Calculated properties

Within r²SCAN, ScBa$_{8}$ (#139) is found to have a theoretical band gap of 0.0 eV.
Ba$_{2}$SiSe$_{5}$ (#8) was studied in HSE06, where its theoretical band gap equals 1.8 eV.